Zr3Ga2 (space group P4/mbm) (+0.75% biaxial strain in the (001) plane) was studied in PBEsol (remark: doubtful), where its E_strain equals 0.846 meV/atom.
A sheet of GeTe (+1% biaxial strain in its plane) was studied in PBE, where its theoretical lowest direct bandgap equals 0.825 eV.